At the CCSD(T)//PBE0-D3(BJ) level, the gas-phase reaction Ir(Me-amd)(CO)2 → Ir(Me-amd)(CO) + CO (Me-amd: N,N'-dimethylacetamidinato) (remark: not checked against measurements) shows a BDE at 298 K of 270.1 kJ mol⁻¹.

According to r2SCAN+rVV10, MoOCl4/Cu(111), clean surface (coverage 1.14 per nm², reacted: split into MoOCl3 (on Cu) and Cl (on Cu), 1 Mo-Cl bond opened) (remark: this method missed its lab check; other products may be lower) has a reactive adsorption energy from the gas (negative if exothermic) of -3.05 eV.

At the transition-state theory on ωB97M-V//r2SCAN+rVV10 level, TiCl4 adsorbed on a full inhibitor layer of acetic acid (bound by AcOH + OH* → C2H3O2* + H2O; 3.4 per nm²) on OH-terminated amorphous SiO2 (4.1 OH nm⁻²) (lateral cell area: 1.45 nm²) (remark: not checked against measurements; one patch of a glass that a learned potential made; the slab has a lower form; with estimated vibrations) shows an Arrhenius Ea for molecular desorption at 250 °C of 0.86 eV, a log10 of the rate coefficient for molecular desorption in s⁻¹ at 150 °C of 7.4, a log10 of the rate coefficient for molecular desorption in s⁻¹ at 250 °C of 9.4 and a log10 of the rate coefficient for molecular desorption in s⁻¹ at 350 °C of 10.7.

According to PBEsol ΔSCF on r2SCAN+rVV10 geometries, a C atom (in C2F3O2; bonded to 2 O and C) of reacted CF3COOH (split into C2F3O2 (on Hf) and H (on O)) on hydroxylated monoclinic HfO2 (-111) facet with 2.3 terminal OH and 2.3 μ-OH groups per nm² (θ = 0.76 nm⁻²) (remark: its lab check passed, but had no case like this; other products may be lower; less sure, as electrons probably drifted into a level that the hole pulls down) has a BE(C 1s) relative to E_vac of the surface prior to adsorption (single-line experimental calibration) of 294.05 eV.

At the ωB97X-D3(BJ) level, gaseous Nb(NtBu)F3⁻ (doublet, anion of: (tert-butylimido)trifluoroniobium) shows a ZPE of 3.581 eV.

At the LAK on r2SCAN geometries level, an In atom (bonded to 5 O; to 6 O without the defect; 3.04 Å from the defect) at an O vacancy (charge +2; the missing O was bonded to 2 In, 1 Ga and 1 Zn; nearest metals Ga at 2.2 Å, Zn at 2.4 Å, In at 2.4 Å, In at 3.0 Å and Zn at 3.4 Å) in InGaZnO4 in the amorphous state (remark: such values missed their lab check, which had only other elements; a learned potential made the glass; the sign means little, as η is near 1) shows a ¹¹⁵In nuclear quadrupole coupling constant (C_Q) of 321 MHz.

According to optB86b-vdW, a bilayer of WSSe (Se-W-S from the bottom) on MoSSe (Se-Mo-S from the bottom) in AbA CaC stacking (sites labeled bottom to top, uppercase for anions and lowercase for cations, strained to the same lattice parameter) (remark: not checked against measurements) has a change in electrostatic potential from the bottom vacuum to the top vacuum of -1281.5 mV, a rigid-layer shear mode frequency of 19.0 cm-1 and an interlayer breathing mode frequency in the rigid-layer approximation of 30.2 cm-1.

At the r2SCAN + T-matrix and Boltzmann transport level, the point defect Li_In in bixbyite In2O3 (No. 206) (In site with C2 symmetry, charge state -2, free-carrier scattering neglected, defect concentration 1 × 10²⁰ cm⁻³, at 300 K, within the RTA) (remark: this method missed its lab check on dopants that give free carriers; the defect's scattering is probably a little low; the change in the bonds probably reaches beyond the atoms calculated; rough, as an atom is too loosely held to be harmonic) shows a frequency below which phonons contribute 50% of κL of 1.3 THz and a phonon MFP Λ at κ_cum/κL = 50% of 130 nm.

At the DFT-PBEsol level, the 4-formula-unit perovskite SrTiO3 cell containing 1 Ga in place of Ti and 1 H on interstitial sites (lowest-energy ordering sampled, stress-free Pm structure) (remark: not checked against measurements) shows a wavenumber of the lowest-lying optic mode at the Brillouin-zone centre (21-atom cell, no LO–TO splitting) of 48 cm-1 and a max. optical phonon freq. at Γ (21-atom cell, no NAC) of 3194 cm-1.

According to r2SCAN+rVV10, the reaction MoO2Cl2 → MoOCl2* + O* (dissociative adsorption) on bare Ru(0001) facet (1.01 nm² slab cell) (remark: the saddle covers only a later part of the step; the saddle may be that of another motion) has a Bader charge of reacting Ru (TS) of 0.11 e, a Bader charge of reacting Mo (TS) of 1.61 e and a Bader charge of reacting O (TS) of -0.91 e.

According to RPBE ΔSCF on r2SCAN+rVV10 geometries, a Cl atom (in ClH2Si; bonded to Si) of reacted SiH2Cl2 (split into ClH2Si (on O) and Cl (on Mo)) on p(2×1)-O/Mo(110) (0.5 ML, threefold hollow) (θ = 0.89 nm⁻²) (remark: not checked against measurements; other products may be lower) has a ΔBE(Cl 2p3/2) vs. Cl bonded to Si in SiH2Cl2(g) (adsorbate-free surface work function Φ added) of -1.41 eV.

According to ωB97M-V//ωB97X-D3(BJ), the gas-phase dissociation SiI3⁺ → SiI2⁺ + I (remark: not checked against measurements) has a dissociation energy at 0 K of 2.92 eV.

At the HSE06 on r2SCAN geometries level, interstitial Ru in amorphous Al2SiO5 (in charge state +1, EF = (E_VBM + E_CBM)/2, averaged over the most favourable site per cell) (remark: not checked against measurements; a learned potential made the glass) shows a solution energy relative to a free Ru atom of -2.32 eV.

According to HSE06+rVV10 on r2SCAN+rVV10 geometries, one W atom on free-standing monolayer 1H-MoS2 with two neighbouring empty S columns (remark: not checked against measurements; leaving the opening costs more) has an Eb for penetration through the sheet, from the landing site of 1.67 eV and a through-plane migration barrier across the sheet from the deepest site of 2.03 eV.

According to DFT-PBEsol, a freestanding nanowire (growth direction [100], diameter 1.74 nm) of CoAl (No. 221) (wire stoichiometry Al30Co30, 60 atoms in the 1D unit cell, temperature 300 K, axial current flow) (remark: not checked against measurements; the k-mesh may miscount a channel) has a G_ball of 17.7 G₀, a Sharvin conductance per unit cross section GSh/A of 0.573 ×10¹⁵ S/m², a bulk-normalized ballistic conductance per area of 1.18, a conductivity relative to bulk at the same constant relaxation time of 0.719 and a proportion of the ballistic conductance G_bal in the spin channel with the higher transmission of 50 %.

At the r2SCAN+rVV10 level, the etch step *NbO + *Cl → NbOCl(g) (the Nb is an adatom, and takes Cl from the terrace) on Nb(110) at a terrace loading of 3.3 Cl/nm² (lateral cell area of 1.23 nm²) (remark: not checked against measurements; the open-shell product is less sure) shows an overall activation energy with desorption included, taken as the largest climb from any state to a later one of 5.81 eV.

According to r2SCAN-D4//ωB97X-D3(BJ), the fragmentation of an isolated GeF(OH) molecule into GeF⁻ and OH upon electron attachment (remark: not checked against measurements) has a reaction threshold energy from thermochemistry at 0 K of 3.43 eV.

At the optB88-vdW//rev-vdW-DF2 level, the reaction SiF3I* → SiF2I* + F* on Ni/Si-terminated NiSi(111) (remark: the same calculation in rev-vdW-DF2 missed its lab check; only an estimate, as no saddle converged) shows an ETS − EIS, with the adsorbed reactant as initial state of 0.41 eV and a transition-state energy referenced to the vapor-phase reactant of -0.07 eV.

At the LDA on r2SCAN+rVV10 geometries level, an isolated slab with 3 metal-atom layers built from bulk ferroelectric Pca21 ZrO2 in the (001) orientation (polar axis: c, cell area: 27 Å², adsorbed H2O: 2 per face, H⁺ moved from positive to negative face: 1) (remark: not checked against measurements) shows a γ_surf (mean of both faces, relative to the crystal and free H2O at 0 K) of -0.6 J m⁻², a formation energy relative to monoclinic P21/c bulk and gas-phase H2O at 0 K of -293.0 meV per cation and a relative energy of the parent bulk polymorph, referenced to bulk monoclinic P21/c of 40.1 meV per cation.

At the harmonic transition-state theory on rev-vdW-DF2 level, the reaction Ir(C2H4)2(Cp)* + O* → Ir(cyclo[CCHCHCHCH])(C2H4)2* + OH* on Ir(111) (remark: this method missed its lab check on barriers; a lower path, on which other bonds change too, may exist) shows a log10 k_fwd (s⁻¹ per site, unit coverages) at 200 °C of 6.6, a log10 k_fwd (s⁻¹ per site, unit coverages) at 300 °C of 7.8, a log10 k_fwd (s⁻¹ per site, unit coverages) at 400 °C of 8.5 and a common logarithm of the rate constant of the back reaction in s⁻¹ per site, at 300 °C and unit coverages of -13.2.

According to r2SCAN on HSE06 geometries, V_C–V_C in 3C-SiC (No. 216) (3C polytype, charge +1, spin 1/2, about Cs symmetry, nucleus: Si with 2 C at 2.02 Å and 3 Si at 2.38 to 2.63 Å, 2.63 Å from the atom with the most spin) has a spin density integrated over the atom's Voronoi cell of 0.097 electrons.

According to ωB97M-V//ωB97X-D3(BJ), the gas-phase ion-pair dissociation e⁻ + SiHFBrI → SiHBrI⁺ + F⁻ + e⁻ (remark: not checked against measurements) has a reaction threshold energy from thermochemistry at 0 K of 10.53 eV.

According to r2SCAN+rVV10//rev-vdW-DF2, SiHBr adsorbed on Si-terminated hexagonal MoSi2(10-11) (remark: the same calculation in rev-vdW-DF2 missed its lab check) has a formation energy referenced to gas-phase SiH4, HBr and H2 of -1.81 eV.

According to harmonic transition-state theory on rev-vdW-DF2, the reaction Al(CH3CH(CH3)O)(C2H5)* → Al(CH3CH(CH3)O)* + C2H5* on Al-terminated γ-TiAl(110) (remark: this method missed its lab check on barriers) has a log10 kf(200 °C) in s⁻¹ of 4.0, a log10 kf(300 °C) in s⁻¹ of 5.6, a log10 kf(400 °C) in s⁻¹ of 6.7 and a common logarithm of the rate constant of the back reaction in s⁻¹ per site, at 300 °C and unit coverages of 11.8.

At the r2SCAN-D4//ωB97X-D3(BJ) level, the gas-phase protolysis Cu(acac)2 + HI → Cu(acac)I + Hacac (Hacac: acetylacetone (enol), acac: acetylacetonate) (remark: the same calculation in ωB97M-V missed its lab check on transition metals' reaction enthalpies) shows an enthalpy change of the reaction at 298 K of -14.8 kJ mol⁻¹.

At the B2GP-PLYP-D3(BJ)//ωB97X-D3(BJ) level, the gas-phase dissociation TaCl5(NH3) → TaCl4(NH3) + Cl (remark: not checked against measurements) shows a BDE at 0 K of 3.86 eV.

According to r2SCAN+rVV10, the reaction Si-O + HF → Si-F + H-O of one molecule with one Si-O bond in Al2SiO5 in the amorphous state (at one typical 1.63 Å bond of the attacked SiO4 unit, leaving O shared by 2 Si with a bond angle of 170°, transition-state values) (remark: a learned potential made the glass; other bonds change too; the highest of 2 saddles) has a r(Si_attacked–O_leaving) of 2.18 Å, a Si–F distance (attacked atom to the molecule's F) of 1.69 Å, a distance between the F of the molecule and the transferred H of 1.67 Å and an internuclear distance r from the migrating H to the leaving-group O of 0.98 Å.

At the rev-vdW-DF2//r2SCAN+rVV10 level, the etch step HCl(g) → Cl (on 3 Co) + H (on 3 Co) (HCl breaking its H-Cl bond) on uncovered Co(0001) surface (lateral cell area of 0.84 nm²) (remark: not checked against measurements) shows an adsorption energy of the reactant in the initial state, negative when bound of -0.21 eV and a reaction energy with the separated reactants as the zero of energy of -1.93 eV.

According to DFT (LDA), monoclinic (P21/c) ZrO2 with Ba on 3.12% of the cation sites and Nb on 6.25% of the cation sites (stress-free, one quasi-random Zr29Nb2BaO64 cell) (remark: not checked against measurements) has a mean high-frequency relative permittivity of 5.43.

According to RPBE, the point defect Mg_Ni in B2 NiAl (remark: not checked against measurements) has a principal value of the isotropic elastic dipole tensor, P (positive = expansive) of 9.2 eV.

According to r2SCAN+rVV10, EtSH/RuO2(110) (clean surface) (non-dissociative adsorption, θ = 0.85 nm⁻²) (remark: the slab's magnetism is unchecked; the slab's magnetism is probably much exaggerated; at best metastable, as a reacted form is lower in r2SCAN+rVV10) has an E_def(surface) of 0.14 eV, an E(adsorbate in adsorbed geometry) − E(relaxed free adsorbate) of 0.16 eV, an adsorbate-surface interaction energy E_int at the adsorbed geometry of -2.25 eV and an adsorption energy contribution from nonlocal vdW correlation of -0.45 eV.

At the DFT-r2SCAN level, interstitial H in amorphous In-Ga-Zn-O with an In:Ga:Zn atomic ratio of 2:2:1 (-1 charge state, hydroxyl O coordinated to Zn (2.05 Å), In (2.21 Å) and Zn (2.21 Å), H 1.88 Å from its second-nearest O) (remark: a learned potential made the glass; this method's wavenumbers just missed their lab check) shows a harmonic ν(O-H) of 3327 cm-1, a d(O–H) of 0.986 Å and a net Bader charge of H of 0.60 e.